Computed values

We ran r²SCAN+D3(BJ) on titanium substituting for bismuth (Ti_Bi) (site 1 of 3) in Bi3SbSe3Te3 (space group P1, No. 1) (1 in 9) and found that its net magnetic moment of the simulation cell (spin only) is 1 Bohr magnetons and its max. atomic spin moment ms is 0.838 Bohr magnetons.